Simulation summary

rev-vdW-DF2 gives Mo((CH3)3CN)2(N(CH3)2)2 adsorbed on Mo(110) (remark: this method missed its lab check) an adsorbate binding energy (negative = attractive) of -4.68 eV and a ΔEf [Mo(s), CH₄(g), NH₃(g), H₂(g) reference] of 5.84 eV.
ωB97M-V//r2SCAN+rVV10 gives CF₄ adsorbed on H-terminated Si(110), with one H on each top Si atom (non-dissociative adsorption, θ = 0.80 nm⁻²) (remark: not checked against measurements) an electronic adsorption energy ΔE_ads, exothermic negative of -0.15 eV.
RPBE-D3//r2SCAN+rVV10 predicts that BH3 adsorbed on hydroxylated monoclinic ZrO2(-111), with 4.5 bridging OH per nm² (coverage 0.75 per nm², intact) (remark: not checked against measurements; counts from the monomer, though the vapour can be largely dimers; a bond of the surface opens) has an electronic adsorption energy ΔE_ads, exothermic negative of -1.87 eV.
optB88-vdW//rev-vdW-DF2 gives the cyclo[CH₂CH₂CH₂CH₂CH₂CH₂CHCH] ring on Al-terminated CuAl₂(001) (θ phase) (remark: the same calculation in rev-vdW-DF2 missed its lab check) an adsorbate binding energy (negative = attractive) of -1.29 eV and a formation energy (reference species: CH₄(g), H₂(g)) of 5.53 eV.
RPBE//rev-vdW-DF2 predicts that Ru(EtCp)2 adsorbed on Al-terminated RuAl(100) precovered with 4.3 C2H5 per nm² (simulation cell of 1.61 nm² in the surface plane) (remark: the same calculation in rev-vdW-DF2 missed its lab check on clean surfaces) has an adsorbate binding energy (negative = attractive) of 1.55 eV and an adsorption energy relative to that on the clean surface (positive = destabilized) of 1.26 eV.
rev-vdW-DF2//r2SCAN+rVV10 gives OH adsorbate on a bare β-Ga₂O₃(010) slab (non-dissociative adsorption, θ = 0.73 nm⁻²) (remark: not checked against measurements; the gap nearly closes, so it's sensitive to the cell and method; the surface is metastable, as it has a lower form) an electronic adsorption energy ΔE_ads, exothermic negative of -3.41 eV.
HSE06-D3//r2SCAN+rVV10 gives HfCl₄ adsorbed on amorphous Si₃N₄ with 4.3 F and 4.3 NH per nm² (non-dissociative adsorption, θ = 0.86 nm⁻²) (remark: not checked against measurements; one small patch, and a learned potential made the glass; the surface is metastable, as it has a lower form) an electronic adsorption energy ΔE_ads, exothermic negative of -1.17 eV.
r2SCAN+rVV10 predicts that atomic H adsorbed on bare α-quartz SiO2(0001), closed by siloxane bridges (adsorbate loading of 0.70 per nm²) (remark: not checked against measurements) has an electronic adsorption energy ΔE_ads, exothermic negative of -0.05 eV and a binding energy relative to ½ H₂ (negative = more stable than ½ H₂) of 2.28 eV.
optB88-vdW//rev-vdW-DF2 gives HCN adsorbed on Si/Ti-terminated Ti5Si3(0001) (remark: the same calculation in rev-vdW-DF2 missed its lab check; its magnetic state may differ from rev-vdW-DF2's; the program warned about an electronic state) an adsorbate binding energy (negative = attractive) of -4.06 eV and a formation energy (gas-phase references: CH₄, NH₃, H₂) of -0.97 eV.
rev-vdW-DF2 gives C2H6 adsorbed on Ru(0001), with a full layer of H in fcc hollows (coverage 0.99 per nm², intact) (remark: not checked against measurements) an electronic adsorption energy ΔE_ads, exothermic negative of -0.20 eV.
r2SCAN+rVV10 predicts that AlEt3 adsorbed on bare Cu(111) (non-dissociative adsorption, θ = 1.14 nm⁻²) (remark: this method missed its lab check; counts from the monomer, though the vapour can be largely dimers) has an electronic adsorption energy ΔE_ads, exothermic negative of -1.45 eV.
optB88-vdW//rev-vdW-DF2 predicts that WO2 adsorbed on W(110) (remark: the same calculation in rev-vdW-DF2 missed its lab check) has an adsorbate binding energy (negative = attractive) of -6.38 eV and an energy of formation from W(s), H₂O(g) and H₂(g) of -2.37 eV.
rev-vdW-DF2//r2SCAN+rVV10 gives C5Me5H adsorbed on hydroxylated α-Al2O3(0001), with 15.3 bridging OH per nm² (non-dissociative adsorption, θ = 0.73 nm⁻²) (remark: not checked against measurements) an electronic adsorption energy ΔE_ads, exothermic negative of -0.89 eV.
r2SCAN+rVV10 predicts that SiMe3(NMe2) adsorbed on Si0.5Ge0.5(100)-(2×1), with one Cl on each dimer atom (non-dissociative adsorption, θ = 0.82 nm⁻²) (remark: not checked against measurements; one random arrangement of the alloy) has an electronic adsorption energy ΔE_ads, exothermic negative of -0.49 eV.
rev-vdW-DF2 gives H₂O adsorbed on the Rh(111) surface precovered with 7.0 × 10^14 Cl atoms/cm² (simulation cell of 1.01 nm² in the surface plane) (remark: this method missed its lab check on clean surfaces) an adsorbate binding energy (negative = attractive) of -0.62 eV and an adsorption energy relative to that on the clean surface (positive = destabilized) of -0.12 eV.
HSE06-D3//r2SCAN+rVV10 gives NH₂ on hydroxylated wurtzite ZnO (10-10) with 3.0 on-top OH, 3.0 bridging OH and 3.0 co-adsorbed H₂O molecules per nm² (non-dissociative adsorption, θ = 0.75 nm⁻²) (remark: not checked against measurements) an electronic adsorption energy ΔE_ads, exothermic negative of -0.24 eV.